* triclinic Zr3Gd4O12(21-3) surface in P1, no. 1, Gd4Zr3O9-terminated, with 3 O beneath, from the bulk band edges: r²SCAN ionization potential 5.77 eV